When XeF2 on trimethylsilylated α-cristobalite SiO2(101) (2.4 OSiMe3 and 2.4 OH per nm²) (0.61 intact molecules per nm²) is calculated with HSE06-D3//r²SCAN+rVV10 (remark: not checked against measurements; distant slab atoms move, so it may depend on the cell's size; one of several forms of this termination; at best metastable, as a reacted form is lower in r2SCAN+rVV10), the adsorption energy, defined as E(adsorbate/surface) − E(surface) − E(free adsorbate) is -0.55 eV. When SiH4/Si(111):OH, with each top-layer Si bonded to a single OH (0.87 intact molecules per nm²) is calculated with ωB97M-V//r²SCAN+rVV10 (remark: not checked against measurements; an idealized termination), the adsorption energy, defined as E(adsorbate/surface) − E(surface) − E(free adsorbate) is -0.21 eV. We ran r²SCAN+rVV10//rev-vdW-DF2 on Hdmap adsorbed on Ni/Si-terminated NiSi(111) (Hdmap: 1-dimethylamino-2-propanol) (remark: the same calculation in rev-vdW-DF2 missed its lab check) and found that its energy of adsorption (negative = exothermic) is -1.52 eV and its formation energy relative to CH4(g), H2O(g), NH3(g) and H2(g) is 3.56 eV. We ran RPBE-D3//r²SCAN+rVV10 on Si(OEt)4 adsorbed on amorphous Al2O3 with 7.2 F per nm² (coverage 0.45 per nm², intact) (remark: not checked against measurements; one small patch, and a learned potential made the glass; the surface is metastable, as it has a lower form) and found that its adsorption energy, defined as E(adsorbate/surface) − E(surface) − E(free adsorbate) is -1.85 eV.